First-principles data

We ran DFT-PBEsol on an indium substitutional on silicon (In_Si) in NbSiC₂ (R3m) (1-in-7 replacement) and found that its mean density of states in a window of roughly ±0.4 eV centred on EF is 0.366 states/eV per atom. We ran rVV10 on a sheet of orthorhombic Sb2Se3 (Pnma) (2 layers) and found that its E_vac − E_CBM is 4.52 eV. In the lab, Sb2Se3 (Pnma) shows an electron affinity of 4.15 eV. When a neutral phosphorus-on-arsenic antisite defect (P_As) (site 1 of 5) in Ga₆PAs₅ (P3m1) (36-atom cell, chemical potentials of the pure elements) is calculated with PBEsol+D3(BJ), the defect formation enthalpy ΔHf is -0.15 eV. We ran PET-MAD-S 1.6 (machine-learned potential) on a neutral vacant selenium site (Va_Se) (site 4 of 5) in a sheet of In₄Ga₂Se₅S (36-atom cell, chemical potentials of the pure elements) and found that its defect formation enthalpy ΔHf is 2.30 eV. We ran non-SCC DFTB (tight binding) on a (0001) slab of alpha-quartz silicon dioxide (P3₂21) (thickness t = 5.5 Å) and found that its surface energy is 1.60 J m⁻². When SiO2 (quartz, P3121) is measured, the mean surface energy is 0.78 J/m² (powder). We ran DFT-PBEsol on Bi₃SbSe₃Te₃ (Cm) (remark: doubtful: the gap is so narrow that the bands may be crossed or inverted) and found that its calculated electronic band gap is 0.07 eV. When a neutral Al vacancy (site 4 of 4) in CuAl7 (C2/m) (24-atom cell, Al-rich) is calculated with PET-OMat-S (machine-learned potential), the defect formation enthalpy ΔHf is 0.57 eV. When a neutral vacant oxygen site (Va_O) in CaTaO₃ (Pm3̄m) (40-atom host supercell) is calculated with DFT-PBE, the mean density of states in a window of roughly ±0.4 eV centred on EF is 0.198 states/eV per atom. We ran DFT-PBEsol on the (0001) surface of Lu (P63/mmc) (16.4 Å film) (remark: doubtful: it includes the strain energy of another functional's geometry) and found that its surface energy is 1.29 J m⁻². When the (010) surface of Ga4AsSb3 (Cm) (10.6 Å film) is calculated with DFT-r2SCAN, the surface energy is 0.56 J m⁻². When Ta3Mo2C5 (C2/m) is calculated with DFT (LDA), the mean density of states in a window of roughly ±0.4 eV centred on EF is 0.383 states/eV per atom. When a film with its surfaces parallel to the (001) planes of gold (ca. 12 Å thick, outermost gold exchanged for niobium) is calculated with DFT-PBE, the calculated electronic band gap is 0.00 eV. We ran DFT-r2SCAN on Zr substituting for Ta in TiTaNb2N4 (P3m1) (1 in 4) and found that its substitution energy E_sub is -0.91 eV. When a neutral niobium self-interstitial (Nbᵢ) in SnHfNb₂S₈ (P3m1) (48-atom cell, chemical potentials of the pure elements) is calculated with r2SCAN+D3(BJ), the defect formation enthalpy ΔHf is -1.32 eV. When the (110) surface of CaB6 (Pm-3m) (8.8 Å film) is calculated with DFT-r2SCAN (remark: doubtful: the k-mesh, or the interpolation on it, may be too coarse), the E_vac − EF is 5.13 eV. In experiments on CaB6 (Pm-3m), the work function is 2.9 eV (thermionic). When a titanium substitutional on bismuth (Ti_Bi) (site 2 of 2) in Bi₂FeAlO₆ (R3) (1-in-8 replacement) is calculated with DFT-r2SCAN (remark: not the ground state), the net spin magnetic moment per cell is 19 μB and the largest atomic spin magnetic moment is 4.080 μB.